PBEsol run on SnSSe, isolated sheet, on the lattice of WSSe finished: N(E) within ~0.2 eV of E_F = 0.611 states/eV per atom
PET-OMat-S (machine-learned potential) run on SrHfZn₆Ge₃ (P6̄), -0.8% biaxial strain in the (0001) plane finished: average volume per atom = 18.3 Å³/atom
revPBE run on ScBi₂FeO₆ (R3), +3% biaxial strain in the (0001) plane (remark: doubtful) finished: electron effective mass m* = 4.05 m0
PBE run on HfTiO4 (I-4m2), at 10 GPa (remark: without LO-TO splitting) finished: highest phonon wavenumber at q = 0 (without LO–TO splitting) = 712 1/cm